Simulation summary

Compound & Symmetry & Theory & Result & measured \\
\hline
HoTaN₂ & Pnma, No. 62 & DFT-r2SCAN & density 12.55 g/cm³; energy above competing phases 18 meV/atom; states at Fermi level 0.10 per eV per atom & - \\
BiInO4 & P21/c & DFT-r2SCAN & density 8.01 g/cm³; energy above competing phases 23 meV/atom; cohesive energy 3.98 eV/atom & - \\
K₂GeTe₄ & P2₁/c, No. 14 & DFT-r2SCAN & density 4.08 g/cm³; energy above competing phases -7 meV/atom; cohesive energy 2.77 eV/atom & K2GeTe4 (monoclinic): density = 4.19 g/cm³ (X-ray density from lattice parameters) \\
zinc-blende ZnO & - & DFT-r2SCAN & density 5.73 g/cm³; energy above competing phases 9 meV/atom; cohesive energy 3.78 eV/atom & ZnO (P63mc): cohesive energy = 3.78 eV per atom (heats of formation); ZnO (zincite, P63mc): density = 5.67 g/cm³ \\